Computed values

At the HSE06 level, Sc_{Ga} in gallium antimonide shows a distance from the Sc atom to its nearest neighbour, Sb (charge 0) of 2.75 Å and a displacement of the Sc atom from the lattice site (charge 0) of 0.19 Å.